First-principles data

compound & space group & functional & remark & energy of mixing from PdSnSe3 and PdSnS3 in the C2/m structure [meV/atom] \\
\hline
PdSnSeS2 & C2/m & revTPSS & doubtful: it includes the strain energy of another functional's geometry & -4.470 \\